Crystal & Case & Theory & Remark & Result \\
\hline
SnS-type SnSiTe$_{2}$ monolayer, SiTe side up and SnTe side down & undistorted form, lattice and atoms fully relaxed & r2SCAN & not checked against measurements; the gap closes away from the polar form, so it's sensitive to the k-mesh & energy difference ΔE relative to the polar phase 153.24 meV per 4-atom cell \\
clean (010) surface of β-Ga$_{2}$O$_{3}$ & O atom (bonded to C, and to 2 Ga of the surface) of intact adsorbed HCOOH, surface coverage 0.73 nm⁻² & r2SCAN+rVV10 & the surface is metastable, as it has a lower form; at best metastable, as a reacted form is lower; a bond of the surface opens & O-C bond distance 1.41 angstrom; min. O-Ga bond length (to surface) 1.86 angstrom; length of the longest bond from oxygen to surface gallium 2.26 angstrom; height h above the top non-H atom of the adsorbate-free slab 0.1 angstrom \\
α-cristobalite SiO2(101) with 4.9 single silanols per nm² & those unreacted O-H bonds that were held in place (7 per cell) around the step O-MoCl4* + AlEt3 → O-MoEtCl3* + AlEt2Cl (earlier: MoCl5 binds at O-H and loses Cl as HCl), 1.6 nm² cell & finite-field PBEsol & not checked against measurements; another conformer than in r2SCAN+rVV10; the product may have lower forms; each bond is taken as a local mode & ΣI_IR of their stretches (after the step, E ∥ surface normal) 310 km/mol \\
clean MgO(100) surface & ordered monolayer of the phosphonic acid C10H6F17O3P (R-PO(OH)2 → RPO3H* + H*, R = 1H,1H,2H,2H-perfluorodecyl, H* on a surface anion), 2.84 molecules/nm², 1 per cell & BEEF-vdW on rev-vdW-DF2 geometries & not checked against measurements & monolayer formation energy per molecule from the uncoated substrate and the vapor (negative values favorable) -2.63 eV \\